Simulation summary

orthorhombic Si2CN4 (Aea2, orthorhombic), Y atom occupying a C lattice site by HSE06 → shortest Y–N separation, defect charge 0 2.00 Å, off-center displacement of Y (charge state 0) 1.73 Å, shortest Y–N separation, defect charge -1 1.99 Å, off-center displacement of Y (charge state -1) 1.80 Å